Simulation summary

[optB88-vdW] NbSnS3Se (P3m1), neutral Se vacancy, 24-atom cell, from the pure elements (remark: doubtful: it includes the strain energy of another functional's geometry): energy of formation = 2.2 eV
[GGA-PBEsol] CdZnTe2 (P-4m2), neutral Zn-on-Te antisite, 32-atom cell, from the pure elements: energy of formation = 3.0 eV
[SevenNet-0+D3(BJ) (machine-learned potential)] orthorhombic CaH2, H_i^0, in the calcium-rich limit, using a cell of 24 atoms: energy of formation = 1.9 eV
[GGA-PBEsol] BiSbTe3, Bi_Te^0 (next to 1 Bi and 2 Sb) in a sheet, 20-site supercell, all Δμ = 0 relative to the elemental phases (remark: doubtful: it includes the strain energy of another functional's geometry): energy of formation = 1.0 eV
[PET-OMAD-S (machine-learned potential)] hexagonal La5Sb3 (P63/mcm), La_i^0, in the antimony-rich limit, using a cell of 32 atoms: energy of formation = 1.5 eV
[rev-vdW-DF2] trigonal Mo2S3Te (P3m1), v_S^0 (site 3 of 3), 24-site supercell, all Δμ = 0 relative to the elemental phases: energy of formation = 3.4 eV
[optB88-vdW] trigonal TiPtSe4 (P-3m1), v_Ti^0, 24-site supercell, all Δμ = 0 relative to the elemental phases: energy of formation = 5.3 eV
[PBE+D3(BJ)] cubic AgSe (F-43m), Se_Ag^0, in the selenium-rich limit, using a cell of 32 atoms: energy of formation = 0.1 eV
[PW91] InGaAs2 (R3m), neutral As-on-In antisite (site 2 of 2), 32-atom cell, from the pure elements (remark: doubtful: it includes the strain energy of another functional's geometry): energy of formation = 1.4 eV
[PET-OMAD-S (machine-learned potential)] hexagonal TaC (P63mc), v_C^0 (site 1 of 2), in the tantalum-rich limit, using a cell of 32 atoms: energy of formation = 1.4 eV
[PET-OMat-S (machine-learned potential)] trigonal Ag5Pb2O6 (P-31m), Pb_Ag^0 (6-fold site), 26-site supercell, all Δμ = 0 relative to the elemental phases: energy of formation = -0.1 eV
[PW91] cubic Pt7Au (Fm-3m), Au_Pt^0 (next to 12 Pt), in the gold-rich limit, using a cell of 32 atoms (remark: doubtful: it includes the strain energy of another functional's geometry): energy of formation = 0.5 eV
[GGA-PBEsol] monoclinic Ge5Si (Cm), v_Ge^0 (next to 3 Ge and 1 Si), in the silicon-rich limit, using a cell of 30 atoms: energy of formation = 2.7 eV
[GGA-PBEsol] h-MgO, Mg_i^0, in the magnesium-rich limit, using a cell of 32 atoms (remark: doubtful: it includes the strain energy of another functional's geometry): energy of formation = 5.4 eV
[r²SCAN+SOC] CuAl2-type Zr2Fe, H_i^0, in the zirconium-rich limit, using a cell of 24 atoms (remark: doubtful: it includes the strain energy of another functional's geometry): energy of formation = -0.4 eV
[GGA-PBEsol] monoclinic GaAl5Sb6 (Cm), v_Sb^0 (site 2 of 6), 36-site supercell, all Δμ = 0 relative to the elemental phases (remark: doubtful): energy of formation = 3.2 eV
[GGA-PBE] monoclinic Si5C (C2/m), v_Si^0 (site 4 of 5), in the carbon-rich limit, using a cell of 24 atoms: energy of formation = 2.2 eV
[GGA-PBEsol] Ta2VC3 (I4/mmm), neutral V vacancy, 30-atom cell, from the pure elements: energy of formation = 3.8 eV
[MACE-MPA-0 (machine-learned potential)] trigonal VMoSTe3 (P3m1), Va_Te^0 (site 1 of 3), 24-site supercell, all Δμ = 0 relative to the elemental phases (remark: doubtful: it includes the strain energy of another functional's geometry): energy of formation = 0.9 eV
[GGA-PBE] triclinic SiGe3S4Se4 (P1), v_Ge^0 (site 2 of 3), 36-site supercell, all Δμ = 0 relative to the elemental phases (remark: doubtful: it includes the strain energy of another functional's geometry): energy of formation = 2.4 eV
[r²SCAN] Ta2WMoC4 (Amm2), neutral Ta vacancy (site 1 of 2), 24-atom cell, from the pure elements: energy of formation = 4.8 eV
[GGA-PBE] spinel Sc2MnSe4, v_Se^0, 28-site supercell, all Δμ = 0 relative to the elemental phases (remark: doubtful: a reported test of magnetic order or of stability may not show what is said of it): energy of formation = 3.4 eV
[r²SCAN] Ti3NbC2 (Imm2), neutral Ti vacancy (site 1 of 3), 24-atom cell, from the pure elements: energy of formation = 4.3 eV
[PBE+D3(BJ)] trigonal Al4SeS3 (P3m1), v_Se^0, 32-site supercell, all Δμ = 0 relative to the elemental phases: energy of formation = 2.9 eV
[GGA-PBE] monoclinic HfTi2GeO8 (P2/m), Ge_Ti^0, 24-site supercell, all Δμ = 0 relative to the elemental phases: energy of formation = 4.5 eV
[r²SCAN+rVV10] B1 PbTe, Pb_Te^0, in the lead-rich limit, using a cell of 32 atoms (remark: doubtful: it includes the strain energy of another functional's geometry): energy of formation = 1.4 eV
[r²SCAN] tetragonal TiRuIrAl (P4mm), Ru_Ir^0, 32-site supercell, all Δμ = 0 relative to the elemental phases (remark: doubtful: it includes the strain energy of another functional's geometry): energy of formation = 0.0 eV
[SevenNet-l3i5 (machine-learned potential)] tetragonal Ba2CuHgS4 (P4/mmm), v_Cu^0, 32-site supercell, all Δμ = 0 relative to the elemental phases: energy of formation = 0.5 eV
[DFT-LDA] Bi2In2As3Br3, v_Br^0 (site 1 of 3) in a sheet, 20-site supercell, all Δμ = 0 relative to the elemental phases (remark: doubtful: it includes the strain energy of another functional's geometry): energy of formation = 2.3 eV
[GGA-PBEsol] rhombohedral Al2PAs (R3m), As_Al^0 (next to 1 As and 3 P), 28-site supercell, all Δμ = 0 relative to the elemental phases: energy of formation = 2.4 eV
[r²SCAN] orthorhombic AuCuO (Cmme), v_Au^0, 24-site supercell, all Δμ = 0 relative to the elemental phases (remark: doubtful: it includes the strain energy of another functional's geometry): energy of formation = -0.1 eV
[PET-OMat-S (machine-learned potential)] SrCa6Pb (P4/mmm), neutral Pb interstitial, 32-atom cell, from the pure elements: energy of formation = -0.8 eV